First-principles data

When Ni₅Ga₃ (Cmmm) (upper face (111), I along [11̄0], single grain, diffuse surfaces (p = 0), lattice parameters with a less than b) is calculated with r²SCAN + a Boltzmann size-effect model (remark: not checked against measurements; its bulk resistivity comes from a calculation that missed its lab check), the square-wire resistivity at 295 K (5 nm wide) is 38.9 μΩ cm, the square-wire resistivity at 295 K (10 nm wide) is 26.3 μΩ cm and the square-wire resistivity at 295 K (20 nm wide) is 20.0 μΩ cm.
When SrAu₅ (P6/mmm) (single-crystalline, (101̄1) top surface, I ∥ [1̄21̄0], specularity parameter p = 0 at all surfaces) is calculated with r²SCAN + a Boltzmann size-effect model (remark: not checked against measurements; its bulk resistivity comes from a calculation that missed its lab check), the square-wire resistivity at 295 K (5 nm wide) is 55.0 μΩ cm, the square-wire resistivity at 295 K (10 nm wide) is 39.5 μΩ cm and the square-wire resistivity at 295 K (20 nm wide) is 31.3 μΩ cm.
We ran r²SCAN + a Boltzmann size-effect model on YNi2Si2 (I4/mmm) ((100) top surface, current in that plane and perpendicular to [010], single crystal with fully diffuse surfaces) (remark: not checked against measurements; its bulk resistivity comes from a calculation that missed its lab check) and found that its square-wire resistivity at 295 K (5 nm wide) is 23.5 μΩ cm, its square-wire resistivity at 295 K (10 nm wide) is 17.8 μΩ cm and its square-wire resistivity at 295 K (20 nm wide) is 14.7 μΩ cm.
We ran r²SCAN + a Boltzmann size-effect model on CrB-type YSi (J ⟂ [101̄] within the (101) surface plane, single crystal, Fuchs-Sondheimer-type diffuse surfaces with p = 0) (remark: not checked against measurements; its bulk resistivity comes from a calculation that missed its lab check) and found that its square-wire resistivity at 295 K (5 nm wide) is 127 μΩ cm, its square-wire resistivity at 295 K (10 nm wide) is 80.6 μΩ cm and its square-wire resistivity at 295 K (20 nm wide) is 57.8 μΩ cm.
We ran r²SCAN + a Boltzmann size-effect model on α-Mg (J ⟂ [112̄0] within the (0001) surface plane, single crystal, Fuchs-Sondheimer-type diffuse surfaces with p = 0) (remark: not checked against measurements) and found that its square-wire resistivity at 295 K (5 nm wide) is 25.4 μΩ cm, its square-wire resistivity at 295 K (10 nm wide) is 14.9 μΩ cm and its square-wire resistivity at 295 K (20 nm wide) is 9.48 μΩ cm.
We ran PBEsol + a Boltzmann size-effect model on MoPt₂ (Immm) (J ⟂ [010] within the (100) surface plane, single crystal, Fuchs-Sondheimer-type diffuse surfaces with p = 0) (remark: not checked against measurements; its bulk resistivity comes from a calculation that missed its lab check; the lattice has imaginary phonons at 295 K in one or more functionals) and found that its square-wire resistivity at 295 K (5 nm wide) is 61.2 μΩ cm, its square-wire resistivity at 295 K (10 nm wide) is 42.5 μΩ cm and its square-wire resistivity at 295 K (20 nm wide) is 33.3 μΩ cm.
When B19 MoRh (Pmma) (grain-boundary-free, perfectly rough surfaces (p = 0), orientationally averaged) is calculated with RPBE + a Boltzmann size-effect model (remark: not checked against measurements; its bulk resistivity comes from a calculation that missed its lab check; the lattice has imaginary phonons at 295 K in one or more functionals), the square-wire resistivity at 295 K (5 nm wide) is 27.3 μΩ cm, the square-wire resistivity at 295 K (10 nm wide) is 20.1 μΩ cm, the square-wire resistivity at 295 K (20 nm wide) is 16.6 μΩ cm and the square-wire resistivity at 295 K (50 nm wide) is 14.5 μΩ cm.
When LiRhAl2 (Fm-3m) (averaged over orientations, single crystal with fully diffuse surfaces) is calculated with r²SCAN+SOC + a Boltzmann size-effect model (remark: not checked against measurements; its bulk resistivity comes from a calculation that missed its lab check), the square-wire resistivity at 295 K (5 nm wide) is 25.1 μΩ cm, the square-wire resistivity at 295 K (10 nm wide) is 16.8 μΩ cm, the square-wire resistivity at 295 K (20 nm wide) is 12.6 μΩ cm and the square-wire resistivity at 295 K (50 nm wide) is 10.2 μΩ cm.
We ran r²SCAN+SOC + a Boltzmann size-effect model on L12 ZrRh₃ (grain-boundary-free, perfectly rough surfaces (p = 0), orientationally averaged) (remark: not checked against measurements; its bulk resistivity comes from a calculation that missed its lab check) and found that its square-wire resistivity at 295 K (5 nm wide) is 27.5 μΩ cm, its square-wire resistivity at 295 K (10 nm wide) is 19.6 μΩ cm, its square-wire resistivity at 295 K (20 nm wide) is 15.7 μΩ cm and its square-wire resistivity at 295 K (50 nm wide) is 13.4 μΩ cm.
When Ni₂ZnGe (Fm3̄m) (grain-boundary-free, perfectly rough surfaces (p = 0), orientationally averaged) is calculated with PBEsol + a Boltzmann size-effect model (remark: not checked against measurements; its bulk resistivity comes from a calculation that missed its lab check), the square-wire resistivity at 295 K (5 nm wide) is 32.0 μΩ cm, the square-wire resistivity at 295 K (10 nm wide) is 24.3 μΩ cm, the square-wire resistivity at 295 K (20 nm wide) is 20.3 μΩ cm and the square-wire resistivity at 295 K (50 nm wide) is 18.0 μΩ cm.
When NiAs-type IrSn (grain-boundary-free, perfectly rough surfaces (p = 0), orientationally averaged) is calculated with PBEsol + a Boltzmann size-effect model (remark: not checked against measurements; its bulk resistivity comes from a calculation that missed its lab check), the square-wire resistivity at 295 K (5 nm wide) is 33.3 μΩ cm, the square-wire resistivity at 295 K (10 nm wide) is 21.8 μΩ cm, the square-wire resistivity at 295 K (20 nm wide) is 15.9 μΩ cm and the square-wire resistivity at 295 K (50 nm wide) is 12.4 μΩ cm.
When cubic Laves phase Al₂Ca (J ⟂ [110] within the (001) surface plane, single crystal, Fuchs-Sondheimer-type diffuse surfaces with p = 0) is calculated with r²SCAN + a Boltzmann size-effect model (remark: not checked against measurements; its bulk resistivity comes from a calculation that missed its lab check), the square-wire resistivity at 295 K (5 nm wide) is 25.6 μΩ cm, the square-wire resistivity at 295 K (10 nm wide) is 18.5 μΩ cm and the square-wire resistivity at 295 K (20 nm wide) is 14.4 μΩ cm.
We ran r²SCAN + a Boltzmann size-effect model on hcp Zn (P6₃/mmc) (single-crystalline, (0001) top surface, I ∥ [112̄0], specularity parameter p = 0 at all surfaces) (remark: not checked against measurements) and found that its square-wire resistivity at 295 K (5 nm wide) is 20.0 μΩ cm, its square-wire resistivity at 295 K (10 nm wide) is 13.8 μΩ cm and its square-wire resistivity at 295 K (20 nm wide) is 10.5 μΩ cm.
We ran r²SCAN + a Boltzmann size-effect model on L12 LaSn₃ (J ⟂ [100] within the (001) surface plane, single crystal, Fuchs-Sondheimer-type diffuse surfaces with p = 0) (remark: not checked against measurements; its bulk resistivity comes from a calculation that missed its lab check; the lattice has imaginary phonons at 295 K in one or more functionals) and found that its square-wire resistivity at 295 K (5 nm wide) is 47.0 μΩ cm, its square-wire resistivity at 295 K (10 nm wide) is 36.6 μΩ cm and its square-wire resistivity at 295 K (20 nm wide) is 31.4 μΩ cm.
When LiAg2Ge (Fm-3m) (averaged over orientations, single crystal with fully diffuse surfaces) is calculated with RPBE + a Boltzmann size-effect model (remark: not checked against measurements; its bulk resistivity comes from a calculation that missed its lab check), the square-wire resistivity at 295 K (5 nm wide) is 40.7 μΩ cm, the square-wire resistivity at 295 K (10 nm wide) is 27.8 μΩ cm, the square-wire resistivity at 295 K (20 nm wide) is 21.3 μΩ cm and the square-wire resistivity at 295 K (50 nm wide) is 17.7 μΩ cm.
We ran r²SCAN + a Boltzmann size-effect model on A15 Mo₃Sn (Pm3̄n) (J ⟂ [001] within the (110) surface plane, single crystal, Fuchs-Sondheimer-type diffuse surfaces with p = 0) (remark: not checked against measurements; its bulk resistivity comes from a calculation that missed its lab check) and found that its square-wire resistivity at 295 K (5 nm wide) is 36.1 μΩ cm, its square-wire resistivity at 295 K (10 nm wide) is 26.5 μΩ cm and its square-wire resistivity at 295 K (20 nm wide) is 21.8 μΩ cm.